Computed values

ordered Cs0.5Rb0.5LiMgO2 in Cm, #8 by r²SCAN+D3(BJ)-ATM (remark: doubtful: it includes the strain energy of another functional's geometry) -> enthalpy of mixing ΔH_mix from the C2/m end members CsLiMgO2 and RbLiMgO2 4.619 meV per atom